Calculated properties

YRhPO [P4/nmm], (100) facet, slab thickness = 3.9 Å; GGA-PBEsol; work function: 4.66 eV
RuRh<sub>2</sub>Co [P4/mmm], neutral Rh-on-Ru antisite, 32-atom simulation cell; GGA-PBEsol; density of states within about 0.4 eV of the Fermi level: 1.223 states/eV per atom; spin polarisation near the Fermi level: -16.27 %; largest spin moment on one atom: 1.674 μB
Sr<sub>2</sub>UCuAgS<sub>5</sub> [Cm]; r²SCAN; largest spin moment on one atom: 2.083 μB
Y<sub>3</sub>Sc<sub>5</sub>N<sub>8</sub> [Cm]; CAM-B3LYP; computed widest gap near the Fermi level: 3.791 eV; computed gap between filled and empty levels: 3.791 eV
Y2CN2O2 [P-3m1]; HSE12; computed band gap: 5.59 eV
Ti<sub>3</sub>WNi<sub>2</sub> [P4/mmm]; PET-OMat-S (machine-learned potential); formation energy: -0.26 eV per atom
In<sub>8</sub>SiGe<sub>3</sub>O<sub>4</sub> [C2]; GGA-PBEsol; formation energy: -0.45 eV per atom
BaTeS<sub>3</sub> [Pnma], (001) facet, slab thickness = 11.0 Å; r2SCAN+SOC (remark: doubtful: it includes the strain energy of another functional's geometry); surface energy: 0.29 J/m²
Y6ZnTe2 [P-62m], S substituting for Te, 1 in 6; r2SCAN+SOC; density of states within about 0.4 eV of the Fermi level: 1.150 states/eV per atom
SrSnTeO6 [P312]; HISS+SOC; mean electron effective mass: 0.44 electron masses
Ge<sub>2</sub>PtS<sub>2</sub>Te<sub>2</sub> [C2/m]; PET-OMAD-S+D3(BJ) (machine-learned potential) (remark: doubtful: it relaxed to a cell whose proportions differ from the given one's by over 8%; without LO-TO splitting); highest zone-center phonon frequency: 332 cm⁻¹
Ti<sub>2</sub>Ta<sub>2</sub>CoAl<sub>7</sub> [Imm2], neutral Ti vacancy (site 1 of 2), relative to the pure elements, supercell of 24 atoms; GGA-PBEsol; formation energy: 2.20 eV
Ti<sub>3</sub>CoZn<sub>2</sub> [P4/mmm], (110) facet, slab thickness = 8.5 Å; r²SCAN (remark: doubtful: the reference from which the result counts may be unsound); surface energy: 1.69 J/m²
Ag<sub>5</sub>In<sub>4</sub> [P-1], neutral Ag-on-In antisite (next to 9 Ag and 3 In), 36-atom simulation cell, In-rich chemical potentials; r2SCAN+D3(BJ)-ATM (remark: doubtful: it includes the strain energy of another functional's geometry); formation energy: 0.07 eV
SrAu<sub>2</sub>AgZn<sub>2</sub> [P-3m1], neutral Au self-interstitial, relative to the pure elements, supercell of 36 atoms; HSE06 (remark: doubtful: it includes the strain energy of another functional's geometry); formation energy: 0.71 eV
Zn<sub>2</sub>InAl<sub>3</sub>O<sub>8</sub> [R-3m], Cd at the In position, 1/4 substitution; HSE06; computed widest gap near the Fermi level: 3.563 eV; computed gap between filled and empty levels: 0.000 eV; net spin moment of the cell: 1 μB; largest spin moment on one atom: 0.117 μB
CaPtP [P-6m2], (11-20) facet, slab thickness = 4.0 Å; HISS; work function: 4.32 eV
La2Sc2Ge2N [I4/mmm], (100) surface, 6.5 Å film; r²SCAN; work function: 3.14 eV
hcp Sn [P6<sub>3</sub>/mmc], (0001) facet, slab thickness = 10.6 Å; HSE06; work function: 4.17 eV [expt.: Sn (white tin, I41/amd): work function 4.4 eV]
TiGeN<sub>2</sub>O [Cc], Ga at the Ge position, 1/6 substitution; r²SCAN; lattice constant a: 9.811 Å; lattice constant b: 6.003 Å; lattice constant c: 5.277 Å; mean distance from the doped site to its 4 nearest neighbours: 1.893 Å; change in volume per atom: 1.063 %
Ca<sub>2</sub>Mg<sub>2</sub>Cu [R-3m]; SevenNet-0 (machine-learned potential) (remark: without LO-TO splitting); highest zone-center phonon frequency: 221 cm⁻¹
GdSc3Cu16Ga4 [P-43m]; GGA-PBEsol; volume: 13.7 Å³ per atom
BaAg<sub>2</sub>SiSe<sub>2</sub>Te<sub>2</sub> [C2], neutral Si-on-Te antisite, 32-atom simulation cell; r²SCAN; mean outward shift of the defect site's first shell of neighbours: -0.356 Å; largest shift of a host atom: 1.156 Å
zinc-blende GaSb [F-43m], Ta substituting for Ga, 12.5% Ta; r²SCAN; lattice constant a: 6.178 Å; mean distance from the doped site to its 4 nearest neighbours: 2.722 Å; change in volume per atom: 2.274 %